First-principles data

S3SnTeZr (P21), 4/4 superlattice by r2SCAN => density 3.630 g/cm^3, ⟨dNN⟩ 2.471 Å, lattice parameter a 6.230 Å, cell length b 6.013 Å, unit-cell edge length c 21.22 Å, β angle of the conventional unit cell 93.26 deg
B4CoFe2Ni (Pmc21), 2/2 superlattice by PBEsol => density 7.363 g/cm^3, ⟨dNN⟩ 1.955 Å, lattice parameter a 3.006 Å, cell length b 5.654 Å, unit-cell edge length c 7.235 Å, mean bond length at the Co site for 7-fold coordination 2.087 Å
MoS2Te2W (P3m1) by rev-vdW-DF2 => density 7.829 g/cm^3, ⟨dNN⟩ 2.532 Å, lattice parameter a 3.347 Å, unit-cell edge length c 13.10 Å, mean bond length at the S site for 3-fold coordination 2.435 Å
Al2BiSbTi4 (Pmm2), 2/2 superlattice by PBE => density 6.492 g/cm^3, ⟨dNN⟩ 2.854 Å, lattice parameter a 3.940 Å, cell length b 16.67 Å, unit-cell edge length c 4.488 Å, mean bond length at the Bi site for 12-fold coordination 2.997 Å
RbAgY2F8 (P21/m), 2 + 2 superlattice by PBEsol => density 4.671 g/cm^3, ⟨dNN⟩ 2.272 Å, lattice parameter a 8.218 Å, cell length b 3.951 Å, unit-cell edge length c 11.48 Å, β angle of the conventional unit cell 93.98 deg
Al2Ga2S3Se3 (P1), 2/2 superlattice by PBE => density 3.567 g/cm^3, ⟨dNN⟩ 2.324 Å, lattice parameter a 6.703 Å, cell length b 6.744 Å, unit-cell edge length c 13.04 Å, mean bond length at the Se site for 2-fold coordination 2.424 Å
CNTa2 (P-62m), 2/2 superlattice by r2SCAN => density 13.64 g/cm^3, ⟨dNN⟩ 2.107 Å, lattice parameter a 5.266 Å, unit-cell edge length c 11.80 Å, mean bond length at the N site for 5-fold coordination 2.171 Å, mean bond length at the C site for 5-fold coordination 2.164 Å
PdPtAu2 (P-6m2), 4 + 4 superlattice by LDA => density 18.51 g/cm^3, ⟨dNN⟩ 2.775 Å, lattice parameter a 2.775 Å, unit-cell edge length c 37.42 Å, mean bond length at the Pt site for 12-fold coordination 2.818 Å, mean bond length at the Pd site for 12-fold coordination 2.793 Å
Co8PdRu (P2/c), 2/2 superlattice by PBEsol => density 10.06 g/cm^3, ⟨dNN⟩ 2.428 Å, lattice parameter a 6.135 Å, cell length b 5.103 Å, unit-cell edge length c 8.321 Å, β angle of the conventional unit cell 120.7 deg
Cd2SSe2TeZn2 (R3m), 2/2 superlattice by PBEsol => density 5.399 g/cm^3, ⟨dNN⟩ 2.489 Å, lattice parameter a 4.184 Å, unit-cell edge length c 81.95 Å, mean bond length at the Te site for 4-fold coordination 2.640 Å, mean bond length at the S site for 4-fold coordination 2.493 Å
Ge2HfSi2V2Zr (Pmm2), 2/2 superlattice by PBEsol => density 7.489 g/cm^3, ⟨dNN⟩ 2.624 Å, lattice parameter a 3.989 Å, cell length b 13.41 Å, unit-cell edge length c 4.750 Å, mean bond length at the Zr site for 10-fold coordination 2.822 Å
NiWNb2Mo4 (P4/mmm), 1 + 1 superlattice by PBE => density 10.63 g/cm^3, ⟨dNN⟩ 2.737 Å, lattice parameter a 4.485 Å, unit-cell edge length c 6.305 Å, mean bond length at the Ni site for 8-fold coordination 2.749 Å, mean bond length at the W site for 8-fold coordination 2.733 Å
MgZnO2 (P3m1), 4 + 4 superlattice by PBE => density 4.112 g/cm^3, ⟨dNN⟩ 1.996 Å, lattice parameter a 3.297 Å, unit-cell edge length c 20.88 Å, mean bond length at the Zn site for 4-fold coordination 2.007 Å, mean bond length at the Mg site for 4-fold coordination 1.992 Å
C4LaNi2Y (Pmm2), 1/1 superlattice by PBE => density 6.198 g/cm^3, ⟨dNN⟩ 1.856 Å, lattice parameter a 3.806 Å, cell length b 4.547 Å, unit-cell edge length c 6.088 Å, mean bond length at the La site for 14-fold coordination 2.887 Å
ReSe4W (P-6m2) by PBE+D3(BJ) => density 9.762 g/cm^3, ⟨dNN⟩ 2.529 Å, lattice parameter a 3.257 Å, unit-cell edge length c 12.70 Å, mean bond length at the Re site for 6-fold coordination 2.526 Å
CdMgPbTe4Zn (Cm), 2/2 superlattice by PBE => density 5.399 g/cm^3, ⟨dNN⟩ 2.794 Å, lattice parameter a 15.95 Å, cell length b 4.605 Å, unit-cell edge length c 15.44 Å, β angle of the conventional unit cell 93.50 deg
C2NbTa2V (P3m1), 1/1 superlattice by PBE => density 11.01 g/cm^3, ⟨dNN⟩ 2.151 Å, lattice parameter a 3.083 Å, unit-cell edge length c 9.706 Å, mean bond length at the Nb site for 3-fold coordination 2.184 Å, mean bond length at the V site for 3-fold coordination 2.084 Å
Ni by PBE => density 8.971 g/cm^3, ⟨dNN⟩ 2.486 Å, lattice parameter a 3.516 Å, mean bond length at the Ni site for 12-fold coordination 2.486 Å [experiment: density = 8.9 g/cm³ (fibre), a = 3.52 Å]
MnNiSTe (P3m1) by PBE (remark: doubtful) => density 6.427 g/cm^3, ⟨dNN⟩ 2.536 Å, lattice parameter a 3.718 Å, unit-cell edge length c 5.898 Å, mean bond length at the S site for 6-fold coordination 2.511 Å
GeSiW (Cmme), 2/2 superlattice by LDA => density 11.35 g/cm^3, ⟨dNN⟩ 2.595 Å, lattice parameter a 4.579 Å, cell length b 7.946 Å, unit-cell edge length c 9.155 Å, mean bond length at the Si site for 10-fold coordination 2.636 Å
AlInSb2 (R3m) by PBE => density 4.815 g/cm^3, ⟨dNN⟩ 2.740 Å, lattice parameter a 4.545 Å, unit-cell edge length c 22.28 Å, mean bond length at the Al site for 4-fold coordination 2.736 Å
GeNbSi3Ta2Zr (Pm), 1/1 superlattice by PBEsol => density 8.913 g/cm^3, ⟨dNN⟩ 2.598 Å, lattice parameter a 4.781 Å, cell length b 3.535 Å, unit-cell edge length c 7.750 Å, β angle of the conventional unit cell 91.07 deg